Computed values

| compound | space group | system | functional | density of states within about 0.4 eV of the Fermi energy [states/eV per atom] |
|---|---|---|---|---|
| D019 WIr₃ | - | Pt atom occupying a W lattice site (Pt_{W}), 1 in every 6 substituted | HSE06 hybrid DFT | 0.528 |
| WTi₂Si₂C₅ | R3m | B atom occupying a C lattice site (B_{C}) (site 3 of 5), 1 in every 20 substituted | HSE12s | 0.132 |
| V₉ZnSi₁₇ | C2 | - | DFT-LDA | 0.460 |
| SrMg₆Ga₂ | P4/mmm | Cd atom occupying a Mg lattice site (Cd_{Mg}) (site 1 of 3), 1 in every 24 substituted | vdW-DF-cx | 0.391 |